Within hybrid DFT (HSE06), a Mn-on-Ti substitution in anatase (TiO₂) (total spin moment of 2 μB in the +1 charge state and 3 μB in the 0 charge state) (remark: the same atoms are lower as another defect; the spin is unsure; may be a broken-symmetry spin state; the host itself traps this carrier about as well) is found to have a (0/+) CTL above the VBM of 0.71 eV and a (0/+) CTL below the CBM of 2.96 eV. an extra Mg atom in amorphous MoN (relaxed from the largest voids, mean over sites) was studied in PBEsol on r2SCAN geometries (remark: the same calculation in r2SCAN missed its lab check; a learned potential made the glass; the glass settled further at some sites; single hops understate the barrier to diffusion), where its single-hop diffusion barrier, easiest hop equals 1.58 eV and its transition-state solution energy for the easiest hop, relative to bulk magnesium equals 0.56 eV. the aqueous half-reaction [TiF4(H2O)2] + e⁻ ⇌ [TiF4(H2O)2]⁻ was studied in PBE0-D3(BJ)/SMD//B3LYP-D4 with no outer waters and a literature proton hydration energy (remark: the same calculation in ωB97M-V/SMD missed its lab check; the method's mean absolute error on like measurements is 0.38 V), where its E⁰ vs. standard hydrogen electrode equals -0.66 V. Within r2SCAN+rVV10, a C atom (in C4H10AlO; bonded to 3 H and Al) of reacted AlMe2(OiPr) (split into C4H10AlO (on Ge and Si) and CH3 (on Si)) on pristine Si₀.₅Ge₀.₅(100) with buckled dimers in a p(2×2) arrangement (surface coverage 0.82 nm⁻²) (remark: one random arrangement of the alloy; other products may be lower) is found to have a minimum bond distance r_min(C–H) of 1.09 Å, a longest C–H bond length of 1.10 Å, a bonded C–Al distance of 1.94 Å and a height along the surface normal, measured from the adsorbate-free slab's topmost heavy atom of 1.7 Å. Within hybrid DFT (HSE06), a vacancy–Si defect pair (v_In–Si_Ga) in ZnGaInO₄ in P2/m, #10 (ordered cation arrangement, at the In site with 6 O nearest neighbours, mean distance 2.19 Å, net magnetization 2 μB in charge state 0 and 1 μB in charge state -1) (remark: one charge is never the lowest (negative U); the same atoms are lower as another defect; from an extrapolated curve; such values missed their lab check) is found to have a Franck–Condon shift d_FC in charge state 0, from the geometry of charge state -1 of 1.03 eV and a Huang-Rhys parameter for charge state 0, from the relaxed geometry of charge state -1 of 31. Within RPBE, CoSi2 in Fm-3m (fluorite-type structure, in tension along [211], other stresses relaxed) is found to have a true stress at 1% elongation of 1.77 GPa, a true stress at 2.5% elongation of 4.30 GPa, a true stress at 5% elongation of 7.96 GPa and a true stress at 7.5% elongation of 10.8 GPa. Within DFT (r2SCAN), a H–Ga defect pair (Hᵢ–Ga_Si) in 4H-SiC (at the k site of Si, total magnetic moment 1 μ_B for q = -1 and 0 μ_B for q = -2) (remark: one charge is never the lowest (negative U); the pair isn't bound at some charges; such values missed their lab check) is found to have a Franck–Condon shift d_FC in charge state -1, from the geometry of charge state -2 of 0.57 eV, a Huang-Rhys parameter for charge state -1, from the relaxed geometry of charge state -2 of 8.8, an effective vibrational quantum ħΩ at charge -1 along the generalized coordinate Q between charge states -1 and -2 of 60 meV, a Franck–Condon shift d_FC in charge state -2, from the geometry of charge state -1 of 0.69 eV, a Huang-Rhys parameter for charge state -2, from the relaxed geometry of charge state -1 of 9.3 and an effective vibrational quantum ħΩ at charge -2 along the generalized coordinate Q between charge states -1 and -2 of 70 meV. the reaction chd* → cyclo[CH2CHCHCHCHCH]* + H* on Rh(111) precovered with 7.9 CO per nm² (1.01 nm² cell, chd: 1,3-cyclohexadiene) was studied in rev-vdW-DF2, where its C-H separation at the saddle point for the dissociating bond equals 1.20 Å, its modulus of the imaginary harmonic frequency of the transition structure on a rigid slab equals 65 cm-1, its Bader charge on the adsorbate in the transition state (net) equals 0.24 e and its E_ZPE(TS) − E_ZPE(IS) equals -0.08 eV. Within DFT (r2SCAN), an O atom (bonded to 1 In and 2 Ga; 3.34 Å from the defect) at interstitial H (charge +1; as a hydroxyl; nearest metals Ga at 2.4 Å, Ga at 2.7 Å, Ga at 2.7 Å, Ga at 3.4 Å and In at 3.5 Å) in amorphous mixed oxide of indium, gallium and zinc in the atomic proportions 2:3:1 (remark: not checked against measurements; a learned potential made the glass; without the cell's charged background, about 0.2 eV higher per unit of positive charge; with the core hole its sign may differ) is found to have an O 1s binding energy shift without final-state effects, relative to the O average in the defect-free film of 0.39 eV and a ΔE_B(O 1s, initial state) with respect to the same site in the defect-free cell of 0.14 eV. Within r2SCAN+rVV10 on rescaled rev-vdW-DF2 geometries, outward F diffusion at the N-terminated (101̄1) surface of ε-TaN (4.8 at./nm² of adsorbed F (4 per simulation cell), weakest-bound atom migrating from the deeper (2.15–4.3 Å) to the shallower (≤ 2.15 Å) subsurface region, most stable site in each, others as surface spectators) (remark: not checked against measurements; the saddle leads to a state with a displaced host atom) is found to have an overall barrier height excluding zero-point energy of 1.39 eV. Within transition-state theory with Eckart tunneling on ωB97M-V//ωB97X-D3(BJ), the gas-phase protolysis SiH3N(CH3)2 + CH3CH(CH3)OH → SiH2(N(CH3)2)(OCH(CH3)2) + H2 (remark: this method missed its lab check on rates) is found to have a log₁₀ of the second-order rate constant (cm³ molecule⁻¹ s⁻¹) in the infinite-pressure limit at 100 °C of -30.8, a log₁₀ of the second-order rate constant (cm³ molecule⁻¹ s⁻¹) in the infinite-pressure limit at 200 °C of -27.8, a log₁₀ of the second-order rate constant (cm³ molecule⁻¹ s⁻¹) in the infinite-pressure limit at 300 °C of -25.8 and a log₁₀ of the second-order rate constant (cm³ molecule⁻¹ s⁻¹) in the infinite-pressure limit at 400 °C of -24.3. the scission by HF(aq) with H₃PO₄(aq) of the Si–N bond in the Si(OH)F₂-NHSiH₃ cluster model of SiN_x (3 extra explicit H2O, [preassociated etchant] = 1 M, associative mechanism) was studied in ωB97M-V/SMD//B3LYP-D4 (remark: this method missed its lab check; the change with temperature is unreliable; ωB97M-V's Si-N barriers are far below those from measured etch rates), where its activation free energy at 80 °C (largest rise from the reactants or any earlier minimum) equals 50.7 kJ mol⁻¹, its decadic logarithm of the Eyring–Polanyi rate per bond in s⁻¹ at 80 °C with the pre-formed etchant complex at 1 mol dm⁻³ equals 5.4, its activation free energy at 160 °C (largest rise from the reactants or any earlier minimum) equals 66.7 kJ mol⁻¹ and its decadic logarithm of the Eyring–Polanyi rate per bond in s⁻¹ at 160 °C with the pre-formed etchant complex at 1 mol dm⁻³ equals 4.9. Within DFT (r2SCAN), Ti substituting for Ni at the coincidence interface of NiAl(110) with Si-terminated 3C-SiC(111) (one solute atom per 1.16 nm², matched at 10:14 surface cells, rotated by 10.9°, SiC strained by 1.4% and -0.6%) (remark: not checked against measurements; an idealized interface, with no sites tried inside the SiC) is found to have an E_seg at the most stable segregation site, relative to a substitutional site in bulk NiAl (negative if bound) of -2.39 eV. [Ga(C₃H₂O₄)₃]³⁻(aq) (octahedral, singlet, ligand bound by 6 carboxyl O; ligand, in any protonation state: malonate) was studied in ωB97M-V/SMD//B3LYP-D4 with no outer waters, where its IAO charge on Ga equals 1.22 e and its mean intrinsic atomic orbital charge per malonate ligand equals -1.41 e. gaseous CoCp(CO)(NCMe) (name: (acetonitrile)(carbonyl)(cyclopentadienyl)cobalt) was studied in ωB97M-V//ωB97X-D3(BJ) (remark: not checked against measurements; spin-contaminated), where its vertical detachment energy (VDE) of the anion as a loosely bound fragment complex equals 1.77 eV. Within r2SCAN on HSE06 geometries, a Ga–Al defect pair (Ga_Sn–Al_Sn) in rutile SnO₂ (charge -1, spin 1/2, about Cs symmetry, nucleus: Sn with 6 O at 2.05 to 2.09 Å, 4.79 Å from the atom with the most spin, mean of 2 alike) is found to have an atomic spin population (Voronoi partitioning) of 0.000 electrons.